DFT-HSE06 gives NaCaGd2Y3O5Br2Cl4 [#8] a calculated E_gap of 1.6 eV.
AFQMC on the volume (with the RPA's size correction) gives ZnBe2Si3N6 [#5] a bulk modulus from auxiliary-field quantum Monte Carlo of 224 GPa, an AFQMC equilibrium volume of 9.01 Å³ per atom and a relative AFQMC correction to the equilibrium volume of 0.6 %.
DFT-r2SCAN gives ThC [#160] a calculated E_g (direct) of 0.36 eV.
r2SCAN0 gives LiCaNdF6 [#143] a heat of formation of -4.2 eV/atom.
r2SCAN+rVV10 gives Al5BiP4 [Pmm2] a theoretical density of 3.60 g/cm3, a formation energy with respect to competing phases of 44 meV per atom, an E_coh of 4.08 eV/atom and a density of states at the Fermi energy of 0.10 per eV per atom.
DFT-r2SCAN gives Sr3GeO5 [P4/ncc] (no spin) a calculated E_gap of 3.7 eV.
DFT-r2SCAN gives Cu2HfO4 [#74] an average volume per atom of 11 Å³ per atom.
DFT-HSE06 predicts that K4LiInSn3 [#9] has a calculated E_g (direct) of 0.95 eV and a calculated E_g (with SOC) of 0.94 eV.
DFT-r2SCAN gives La2ZnO4 [#129] a theoretical density of 6.71 g/cm3 and an E_coh of 6.01 eV/atom.
r2SCAN+U gives CuMgO2 [#51] a calculated E_gap of 1.4 eV.
r2SCAN+U gives Al2MoBO6 [#62] a largest atomic magnetic moment of 1.63 μB, a spontaneous magnetization of 0.00 T and an energy of the lowest non-ferromagnetic order relative to the ferromagnetic state of -12 meV per magnetic atom.
DFT-r2SCAN predicts that TiMn7Ni8As8 [#216] has a shear modulus of 52 GPa and a Young's modulus of elasticity of 137 GPa.
r2SCAN+U+rVV10 predicts that Fe3S2I5 [I-4] has a theoretical density of 4.17 g/cm3 and a formation energy with respect to competing phases of 157 meV per atom.
DFT-r2SCAN gives SrCoF6 [#148] a heat of formation of -2.8 eV/atom.
DFT-PBEsol predicts that Sr2CoPdAs2 [#187] has a heat of formation of -0.7 eV/atom.
DFT-r2SCAN gives BaYScZrO6 [R3] a heat of formation of -3.7 eV/atom.
DFT-HSE06 predicts that BaSe [Immm] has a calculated E_gap of 2.3 eV. Experimentally, BaSe (NaCl type, Fm-3m) has a band gap of 3.42 eV (single crystal, 2 K, indirect, X conduction band to Γ valence band).
r2SCAN+rVV10 predicts that Ca2ThTe4 [#65] has an average volume per atom of 36 Å³ per atom.
DFT-r2SCAN gives the (111) facet of ZrTi3Mn4Fe4 [#115] a surface energy γ of 2.4 J/m2.
DFT-HSE06 predicts that Ca2RuO5 [#19] has a calculated E_g (direct) of 1.85 eV and a theoretical density of 4.35 g/cm3.
G₀W₀@r2SCAN gives Rb2K4CdP2Te [#166] (start: r²SCAN) a smallest vertical quasi-particle gap at the G₀W₀ level with an r²SCAN reference of 2.23 eV and a lowest direct bandgap relative to the fundamental bandgap (one-shot GW from r2SCAN) of 0.05 eV.
DFT-PBEsol predicts that chalcopyrite ZnSnN2 [#122] has a bulk modulus B_0 of 148 GPa.
DFT-r2SCAN gives Pd2MnGa [#139] an average volume per atom of 15 Å³ per atom.
DFT-HSE06 gives RhSCl [#156] a calculated E_g (direct) of 2.83 eV.
PBEsol+DMFT at 600 K with a fixed double counting predicts that Fe3NS2 [Imm2] (double counting: fixed, bands: pbesol, kelvin: 600) has a proportion of states on the magnetic ions at the poorer edge of the DMFT band gap, defined as 0 if the gap is absent or set by a broad band of 0.00 % and a mean persistent Fe moment (DMFT) of 2.51 μB.
DFT-r2SCAN gives Ti4Mn4Al [#51] a heat of formation of -0.2 eV/atom.
DFT-r2SCAN predicts that In2RuO6 [P-31m] has an average volume per atom of 12 Å³ per atom.
r2SCAN+U gives Co2MnWO6 [#146] a heat of formation of -1.8 eV/atom.
DFT-HSE06 predicts that Cs6Ba2CaI12 [R-3] has a calculated E_g (direct) of 4.72 eV.
DFT-r2SCAN gives CrFeNi2 [#139] a heat of formation of 0.0 eV/atom.
DFT-r2SCAN gives RuInSn2 [#139] (spin polarisation off) a heat of formation of -0.1 eV/atom.
DFT-r2SCAN predicts that GeSi2O2 [#1] has a magnetic moment per atom of 0.0 μ_B/atom.